| Compound | System | Theory | Remark | Magnitude of the vacuum potential step across the slab [eV] | ΔIP vs. bare film (bulk VBM reference, mean of both surfaces) [eV] |
|---|---|---|---|---|---|
| a free-standing (111) film of 5 cation layers cut from monoclinic (P21/c) ZrO2 | with 2 × (O replaced by NH) on each face per 49 Å² cell | r²SCAN+rVV10 | not checked against measurements; sensitive to the arrangement of H | 0.00 | -0.91 |